According to GGA-PBEsol, an atomically thin sheet of ordered ZrS1.5Se0.5 has a nearest-neighbor distance averaged over all atoms of 2.564 angstrom, a vertical distance between the top and bottom atoms of 3.067 angstrom, a length of lattice vector a of 3.662 angstrom, a unit-cell edge length b of 6.332 angstrom and a mean bond length between the Zr site and its 6 nearest neighbours of 2.581 angstrom.
According to r²SCAN, an atomically thin sheet of AlCl3 (in-plane ε_xx = ε_yy = +2%) has a nearest-neighbor distance averaged over all atoms of 2.338 angstrom, a vertical distance between the top and bottom atoms of 2.636 angstrom, a minimum distance from Cl to its nearest neighbors of 2.338 angstrom and a longest Cl–X distance (X = first-shell neighbor) of 2.338 angstrom.
According to GGA-PBEsol, ordered BaHf0.5Zr0.5O3 (space group P4/mmm, No. 123) (lattice parameters set to Pb2HfZrO6 values) has a nearest-neighbor distance averaged over all atoms of 2.235 angstrom and a mean bond length between the Ba site and its 12 nearest neighbours of 2.920 angstrom.
According to GGA-PBE, Zr3Ta3Ga4 (space group Amm2, No. 38) ((001) plane strained biaxially by +1.6%, remaining dimensions unchanged) has a nearest-neighbor distance averaged over all atoms of 2.670 angstrom, a minimum distance from Ga to its nearest neighbors of 2.495 angstrom and a longest Ga–X distance (X = first-shell neighbor) of 2.913 angstrom.
At the GGA-PBEsol level, KAl2Ga (space group F-43m, No. 216) (lattice parameters set to KIn2Ga values) shows a nearest-neighbor distance averaged over all atoms of 3.220 angstrom and a mean bond length between the Al site and its 8 nearest neighbours of 3.220 angstrom.
At the GGA-PBEsol level, an atomically thin sheet of ZrSnSe4 shows a nearest-neighbor distance averaged over all atoms of 2.683 angstrom, a vertical distance between the top and bottom atoms of 3.201 angstrom, a length of lattice vector a of 3.699 angstrom, a unit-cell edge length b of 6.687 angstrom and a mean bond length between the Zr site and its 6 nearest neighbours of 2.683 angstrom.
At the PBE+D3(BJ) level, ordered W0.75Mo0.25S2 (space group Imm2, No. 44) ([100]–[010] shear strain: +2.25%) shows a nearest-neighbor distance averaged over all atoms of 2.403 angstrom, a minimum distance from Mo to its nearest neighbors of 2.400 angstrom and a longest Mo–X distance (X = first-shell neighbor) of 2.406 angstrom.
According to GGA-PBEsol, MnFeNi2 (space group Pmmm) (+3.38% shear strain between [001] and [010]) has a nearest-neighbor distance averaged over all atoms of 2.450 angstrom, a minimum distance from Fe to its nearest neighbors of 2.450 angstrom and a longest Fe–X distance (X = first-shell neighbor) of 2.509 angstrom.
At the LDA level, ordered Sc0.5Ga0.5N (space group P4/mmm, No. 123) (lattice parameters set to ScInN2 values) shows a nearest-neighbor distance averaged over all atoms of 2.258 angstrom and a mean bond length between the Ga site and its 6 nearest neighbours of 2.267 angstrom.
According to PBE+D3(BJ), trigonal Te (under biaxial strain of -2% in the (0001) plane) (remark: doubtful) has a nearest-neighbor distance averaged over all atoms of 2.942 angstrom, a minimum distance from Te to its nearest neighbors of 2.942 angstrom and a longest Te–X distance (X = first-shell neighbor) of 2.942 angstrom.
According to GGA-PBE, MgZnO2 (space group P3m1) (-3% uniaxial strain along [0001], other dimensions held) has a nearest-neighbor distance averaged over all atoms of 1.978 angstrom, a minimum distance from O to its nearest neighbors of 1.969 angstrom and a longest O–X distance (X = first-shell neighbor) of 1.996 angstrom.
According to GGA-PBEsol, VPd3Ni2SiGe2 (space group Pm) (+2.4% biaxial strain in the (001) plane, other dimensions held) has a nearest-neighbor distance averaged over all atoms of 2.425 angstrom, a minimum distance from Pd to its nearest neighbors of 2.517 angstrom and a longest Pd–X distance (X = first-shell neighbor) of 3.172 angstrom.
At the GGA-PBE level, NiF2 (space group P42/mnm) (on the lattice of MnF2) shows a nearest-neighbor distance averaged over all atoms of 2.131 angstrom and a mean bond length between the Ni site and its 6 nearest neighbours of 2.145 angstrom.
At the PBE+D3(BJ) level, ZrCl4 (space group P2/c) (+2.4% biaxial strain in the (010) plane, other dimensions held) shows a nearest-neighbor distance averaged over all atoms of 2.401 angstrom, a minimum distance from Zr to its nearest neighbors of 2.328 angstrom and a longest Zr–X distance (X = first-shell neighbor) of 2.678 angstrom.
At the GGA-PBEsol level, PdGe (space group Pnma, No. 62) (lattice parameters set to NiGe values) shows a nearest-neighbor distance averaged over all atoms of 2.387 angstrom and a mean bond length between the Pd site and its 10 nearest neighbours of 2.549 angstrom.
According to GGA-PBEsol, LaAlO3 (space group Pm-3m, No. 221) (lattice parameters set to LaTiO3 values) has a nearest-neighbor distance averaged over all atoms of 2.118 angstrom and a mean bond length between the Al site and its 6 nearest neighbours of 1.956 angstrom.